Computed values

r2SCAN+rVV10 predicts that indium tin molybdenum sulfide (In3Sn2Mo2S4) (R-3m) has a magnetic moment of 0.0 μB/atom.
DFT (r2SCAN) gives neodymium rhodium selenide (NdRhSe3) (Cmcm) (remark: 4f moments left out) a magnetic moment of 0.0 μB/atom.